First-principles data

With GGA-PBEsol, we obtain for ordered Cd0.5Zn0.5S (space group P-4m2) a lowest zone-center optical phonon frequency (negative if imaginary) of 68.20 cm^-1.

Calculations on a sheet of PtZrTiS6 (+3% biaxial strain in its plane) with r²SCAN yield an ionization energy of 6.7 eV.

With PET-OMat-S (machine-learned potential), we obtain for WSnS2Te2 (space group Imm2) (biaxially strained by +1% in the (100) plane) a mean atomic volume of 30 Å³ per atom.

Calculations on In3Ga4P7 (space group R3m) with GFN1-xTB (tight binding) (remark: without LO-TO splitting) yield a highest phonon wavenumber at q = 0 (without LO–TO splitting) of 379 cm^-1.